Calculated properties

We ran r2SCAN+rVV10 on YAlSe3 (Cmc21) (at 600 K) and found that its 50% quantile of the κ<sub>L</sub>-weighted phonon frequency distribution for a 100 nm grain size is 45 cm⁻¹ and its 90% quantile of the κ<sub>L</sub>-weighted phonon frequency distribution for a 100 nm grain size is 125 cm⁻¹. When HfAl<sub>4</sub>C<sub>4</sub> (P-3m1) is calculated with PBEsol + spin-orbit coupling, the plasma frequency along the a axis is 2.5 eV and the ω<sub>p</sub> (E ∥ c) is 0.33 eV.